r2SCAN meta-GGA predicts that substitutional Be on the Al site at a pure-screw threading dislocation (b = c) in AlN (P63mc, hexagonal) (b = [0001], u = [0001], lowest-energy core of those found, linear defect density 1/(10.0 Å)) (remark: this method missed its lab check in Si) has an Eb to the dislocation (q = -1, Eb > 0 attractive) of 2.18 eV and an Eb to the dislocation (q = 0, Eb > 0 attractive) of 3.30 eV. HSE06 on r2SCAN geometries predicts that Au on Ga's site at the perfect screw dislocation in GaAs (F-43m) (Burgers vector 1/2⟨110⟩, line along ⟨110⟩, core structure: glide set, reconstructed with a double period, one defect per 16.0 Å of line) (remark: the same calculation in r2SCAN missed its lab check in Si) has a segregation energy to the dislocation with EF at VBM + 0.17 eV, sign chosen so that positive means attraction of 1.59 eV and a segregation energy to the dislocation with EF at VBM + 1.16 eV, sign chosen so that positive means attraction of 0.67 eV.